hexagonal NbSe$_{2}$ (space group #194) by LDA (remark: doubtful: it includes the strain energy of another functional's geometry) => ΔH$_{f}$ -0.9 eV per atom
orthorhombic MgGeP$_{2}$(0 1 0) (space group #33), film thickness 16.3 Å by r2SCAN => surface energy γ 0.7 J m⁻²